Calculated properties

- gas-phase dissociative ionization e⁻ + Ta(NEtMe)2 → Ta(NEtMe)⁺ (rearranged) + NEtMe + 2 e⁻: r²SCAN-D4//ωB97X-D3(BJ) (remark: not checked against measurements; a ground state's spin is unsure) minimum energy thermochemically required for the reaction at 0 K 10.10 eV
- adlayer of MoCp on Si-terminated hexagonal MoSi2(10-11), slab area 1.78 × 10⁻¹⁴ cm² per cell: optB88-vdW//rev-vdW-DF2 (remark: not checked against measurements) average formation energy per adsorbate at a coverage of 0.6 nm⁻², relative to bulk Mo and gas-phase CH₄ and H₂ 4.26 eV, average formation energy per adsorbate at a coverage of 1.1 nm⁻², relative to bulk Mo and gas-phase CH₄ and H₂ 4.31 eV, average formation energy per adsorbate at a coverage of 1.7 nm⁻², relative to bulk Mo and gas-phase CH₄ and H₂ 4.33 eV
- hexagonal BN, vacancy on the B sublattice next to O at the N position, defect charge -2, lattice constants taken from experiment: DFT-r2SCAN (remark: such values missed their lab check) N 1s XPS binding energy shift from the pristine host (initial-state approximation, one atom 3.6 Å away from the defect center) -1.53 eV, average change in nitrogen 1s binding energy from its perfect-crystal value for 2 atoms 4.0 Å from the defect center (initial-state approximation) -1.98 eV, average change in nitrogen 1s binding energy from its perfect-crystal value for 2 atoms 4.4 Å from the defect center (initial-state approximation) -1.97 eV
- β-Si₃N₄, Pt at an interstitial site, charge -1, spin 1/2, about C3h symmetry, nucleus: Pt with 9 N at 2.55 to 2.93 Å and 3 Si at 2.58 Å, part of the defect and with the most spin: DFT-HSE06 (remark: this charge is never the stable one) ∫(ρ↑ − ρ↓) dV over the atom's Voronoi cell 0.370 electrons, atomic s spin population ρs (PAW sphere) 0.223 electrons, integrated d spin density inside the atomic PAW sphere -0.040 electrons
- neutral aqueous hydrolysis of the Si–O linkage in a Si(NH₂)₃-OSiH₃ cluster representing silicon oxynitride, microsolvated by 3 additional waters, in pure water, associative channel: LC-ωPBE-D3(BJ)/SMD//B3LYP-D4 (remark: this method missed its lab check; probably overstates the barrier, as another protonated group would leave first) Gibbs free energy barrier at 25 °C (largest rise from the reactants or any preceding minimum, including off-path minima) 79.4 kJ mol⁻¹, log10 k (Eyring, per bond, k in s⁻¹, 25 °C, pure water) -1.1
- gaseous SnF4(NH3)⁺, doublet, in loosely held pieces, cation of: amminetetrafluorotin: ωB97X-D3(BJ) shortest d(Sn–F) 1.864 Å, tin–nitrogen distance 4.554 Å
- a-InGaZnO (In:Ga:Zn = 4:1:1), O atom (bonded to 3 In and 1 Zn at 1.89 to 2.21 Å), defect-free quenched configuration #3: DFT-r2SCAN (remark: such values missed their lab check; a learned potential made the glass; the sign means little, as η is near 1) ¹⁷O quadrupole coupling constant (C_Q) -2.28 MHz, EFG asymmetry parameter η 0.95
- antipolar orthorhombic (Pbca) ZrO2 with La on 6.25% of the cation sites and compensating vacancies on 1.56% of the O sites, stress-free, one quasi-random Zr30La2O63 cell: r²SCAN+rVV10 (remark: not checked against measurements) ΔE relative to the polar Pca2_1 phase -6.1 meV per formula unit
- dissociative electron attachment to gas-phase MoO₂FCl yielding F⁻ and MoO₂Cl: ωB97M-V//ωB97X-D3(BJ) (remark: not checked against measurements) minimum energy thermochemically required for the reaction at 0 K 2.15 eV
- a 3-atom In cluster on Ru(0001), with a full layer of H in fcc hollows, lowest form found, unreacted with the surface: DFT-PBEsol (remark: the same calculation in r2SCAN+rVV10 missed its lab check) binding energy per atom relative to isolated adatoms (positive = bound) 0.08 eV, adatom detachment energy (one atom, final state an isolated adatom) 0.17 eV, Eb = (E_slab + n E_atom − E_cluster/slab)/n 2.64 eV
- amorphous In-Ga-Zn oxide (In:Ga:Zn = 1:1:2), Zn atom (neighbours O at 1.95, 1.98, 2.04 and 2.05 Å; nearest metal Zn at 2.91 Å; 2.74 Å from the defect) at interstitial H (charge 0; as H on metal; nearest metals Zn at 1.8 Å, Zn at 2.4 Å, Zn at 2.4 Å, Zn at 2.7 Å and Zn at 3.1 Å): DFT-r2SCAN (remark: a learned potential made the glass; this form is never the stable one in HSE06) s contribution to the local spin moment in the PAW sphere -0.002 electrons, p-orbital spin population in the atom's PAW sphere -0.002 electrons, on-site d spin population (PAW sphere) 0.001 electrons
- gaseous La(OMe), name: methoxolanthanum: ωB97M-V//ωB97X-D3(BJ) (remark: not checked against measurements; not a one-electron transition, so may not be a spectrum's first strong band) vertical ionization energy 5.31 eV
- O-substituted Ti(0001) (one host atom replaced in the top layer), O does not stay on-site when relaxed: RPBE on rescaled rev-vdW-DF2 geometries (remark: the same calculation in rev-vdW-DF2 missed its lab check on pure metals; magnetic, but relaxed without spin; metastable, as the impurity lies lower away from the site) incorporation energy of O in place of Ti (vs. gaseous H₂O less H₂ for O, crystalline Ti for the removed atom) -1.85 eV, E_seg (vs. equivalent site 4.5 Å deep, negative when this site is preferred) -1.05 eV
- Cu₂O(100) model of the Cu native oxide, with 5.6 bridging OH sites per nm², reaction Ru(tmm)(CO)3 → Ru(tmm)(CO)2* + CO (Ru(tmm)(CO)3 = tricarbonyl(trimethylenemethane)ruthenium) at a full inhibitor layer of (dimethylamino)trimethylsilane (bound by SiMe3(NMe2) + H* → SiC3H9* + C2H7N; 2.8 per nm²), less one molecule per cell,, lateral cell area 1.43 nm², under 10 Pa of gas: transition-state theory on rev-vdW-DF2//r²SCAN+rVV10 (remark: not checked against measurements; with estimated vibrations) base-10 logarithm of the per-site net rate in s⁻¹ at 150 °C, assuming no competing reactions -19.6, base-10 logarithm of the per-site net rate in s⁻¹ at 250 °C, assuming no competing reactions -16.2, base-10 logarithm of the per-site net rate in s⁻¹ at 350 °C, assuming no competing reactions -13.9
- amorphous InGaZnO4 (cooled at 270 K/ps), O atom (bonded to 3 In and 1 Zn at 1.87 to 2.23 Å), defect-free, quenched sample 2: LAK on r²SCAN geometries (remark: such values missed their lab check; a learned potential made the glass) ¹⁷O quadrupole coupling constant (C_Q) 1.98 MHz
- Pca21-ZrO₂ 90° domain wall (head-to-tail, (011) plane), a twin that exchanges b and c, by the operation (-a,c,b): r²SCAN+rVV10 avg. Zr bond length, mid-domain 2.160 Å, average zirconium bond length at the domain wall 2.177 Å, mean Zr bond length at the transition state for domain-wall motion 2.180 Å
- gas-phase negative ion formation via e⁻ + C₂HF → C₂H⁻ + F, parent molecule: fluoroacetylene: r²SCAN-D4//ωB97X-D3(BJ) (remark: not checked against measurements) minimum energy thermochemically required for the reaction at 0 K 2.67 eV
- reactant complex of the gas-phase oxidative addition RhCp(CO) + CH3OH → RhH(CH3O)Cp(CO), spin-zero state: r²SCAN-D4//ωB97X-D3(BJ) (remark: not checked against measurements) enthalpy relative to the separated reactants at 298 K -89.8 kJ mol⁻¹
- H-covered Si(001)-2×1 with unrebonded SB steps, reaction Si3H8(g) + H* → SiH3* + Si2H6(g) (exchange with a surface group; the molecule's Si atom gives one of its own H atoms to the leaving group, and takes the surface's) at a surface Si atom at a step's edge, 4.73 nm² cell: ωB97M-V//r²SCAN+rVV10 with a CCSD(T) cluster correction (remark: not checked against measurements) activation barrier relative to the adsorbed state 1.79 eV, apparent barrier referenced to separated reactants 1.30 eV, reverse activation energy from the adsorbed products 1.79 eV, overall barrier height, largest energy difference between any state and a later, higher one, counting desorption 1.81 eV
- Si-Si bond-breaking attack of OH⁻(aq) on the SiH₂(SiH₃)-SiH₃ cluster model of silicon, 1 M etchant, 3 more waters treated explicitly, associative channel: ωB97M-V/SMD//B3LYP-D4 (remark: this method missed its lab check) relative Gibbs energy of the pre-reactive complex (25 °C, separated reactants as zero) 32.4 kJ mol⁻¹, ΔG_TS1 relative to the sum of the isolated reactants (Si–O bond making, T = 25 °C) 47.6 kJ mol⁻¹, relative Gibbs energy of intermediate 1 (adduct, 25 °C, separated reactants = 0) 36.4 kJ mol⁻¹, free energy of the Si–Si cleavage transition state TS2 at 25 °C relative to the reactants at infinite separation 54.0 kJ mol⁻¹, ΔG of the second intermediate vs. separated reactants (bond broken, new group bound to the center, 25 °C) 36.2 kJ mol⁻¹, ΔGPC relative to isolated reactants (T = 25 °C) -64.3 kJ mol⁻¹
- a-InGaZnO (In:Ga:Zn = 3:1:2), Ga atom (bonded to 4 O; 3.79 Å from the defect) at interstitial H (charge -1; as H on metal; nearest metals Zn at 1.7 Å, Zn at 1.7 Å, In at 3.0 Å, In at 3.2 Å and Ga at 3.3 Å): LAK on r²SCAN geometries (remark: such values missed their lab check; a learned potential made the glass; the structure isn't a minimum in HSE06; usually not the lowest form at this charge; includes a lasting rearrangement of the glass) ⁷¹Ga QCC (C_Q) -13.3 MHz
- amorphous Al3O3N, one H2O molecule, at one cell's lowest site, centred 1.88 Å from the nearest atom of the undisturbed glass, closest contact H to O 1.77 Å: PBE0-D3(BJ) on r²SCAN+rVV10 geometries (remark: not checked against measurements; a learned potential made the glass; bonds of the glass change; for the intact gas, which may also react with the glass) binding energy of the dissolved species in the host (free gas as zero, negative if bound) -0.14 eV
- the reactant complex of the gas-phase reaction Mo(MeCp)(CO)(NO) + SiH3OH → MoH(OSiH3)(MeCp)(CO)(NO), singlet; second reactant: a molecular model of a lone silanol, in its smallest model; surface modeled: silica: PW6B95-D3(BJ)//ωB97X-D3(BJ) (remark: not checked against measurements) enthalpy relative to the separated reactants at 298 K -154.0 kJ mol⁻¹
- initially clean GaAs(110) with 2.2 adsorbed HF molecules per nm², periodic surface cell, 1.35 nm² in area: r²SCAN+rVV10 (remark: from a provisional projection) initial-state average ICOHP of the back bonds to Ga left unbroken, for surface As that gains 1 added H neighbors -5.25 eV, ⟨ICOHP⟩ of intact As–Ga backbonds, after modification, surface As with 1 added H -4.92 eV